Task: estimate the r²SCAN+rVV10 result for Ag2TaSbO6 [Pbca].
Answer: calculated smallest valence-to-conduction band separation at the same k-point 1.12 eV

Q: What does hybrid DFT (HSE06) give for Mg2Si2AsP3 [C2]?
A: The calculated smallest valence-to-conduction band separation at the same k-point is 1.93 eV, the crystallographic density D_x is 2.64 g/cm3 and the energy relative to the most stable decomposition products is 3 meV/atom.